Calculated properties

HSE06 predicts that N on O's site next to P on Si's site in HfSiO4 (I41/amd) has a complex binding energy ((N_O-P_Si) (q = +2) formed from N_O (q = +1) + P_Si (q = +1), energy cost of separating the pair) of -0.19 eV, a complex binding energy ((N_O-P_Si) (q = +1) formed from N_O (q = 0) + P_Si (q = +1), energy cost of separating the pair) of 0.23 eV, a complex binding energy ((N_O-P_Si) (q = 0) formed from N_O (q = -1) + P_Si (q = +1), energy cost of separating the pair) of 1.14 eV and a complex binding energy ((N_O-P_Si) (q = -2) formed from N_O (q = -1) + P_Si (q = -1), energy cost of separating the pair) of 0.22 eV.